First-principles data

RbLiTcBr6 (P-31c) | r2SCAN+rVV10 | ab-plane effective electron mass 6.8 mₑ | electron mass parallel to the c-axis 37 mₑ
Zn2SnS4 (I-42m) | HSE06 | theoretical Eg (direct) 2.82 eV | theoretical band-gap energy (incl. SOC) 2.81 eV | theoretical minimum direct band gap with spin-orbit coupling 2.81 eV
KNd(CO3)2 (Pmn21) | r2SCAN (remark: 4f levels left out) | convex hull distance ΔE_hull 0.0 meV atom⁻¹ | ρ 3.73 g/cc
La2CoTiO6 (P21/c) | r2SCAN+U | electron effective mass along b 5.6 mₑ | me* at 5° from the ab-plane normal 19 mₑ | me* at 5° from a 34 mₑ
SrCuZnGe2 (I-4m2) | r2SCAN | reflectivity at 450 nm 50 % | reflectivity at 550 nm 46 % | reflectivity at 633 nm 42 % | reflectivity at 650 nm 42 %
Ir2HfGa (P4/mmm) | r2SCAN | modulus of the gallium nuclear quadrupole coupling e²Qq/h 10.2 MHz | position of the highest-frequency peak in the gallium NQR spectrum 5.10 MHz
Sc2Pd3Si4 (Cmce) | r2SCAN | interband ε2 at 3 eV 13 | interband ε2 at 5 eV 8.7
Hf2Pd2InSb (I-42d) | r2SCAN shifted to the HSE06 gap | theoretical excess of the optical onset over the energy gap 0.39 eV | absorption threshold for vertical transitions at α = 10 μm⁻¹ 1.51 eV | direct optical absorption coefficient α at λ = 589 nm 41 per μm | limiting efficiency of a 0.5-micrometre-thick solar cell based on the direct absorption spectrum 12.8 %